Calculated properties

hybrid DFT (HSE06) predicts that MgZnC$_2$N$_4$ in R$\bar{3}$m, rhombohedral has a calculated band gap of 4.25 eV.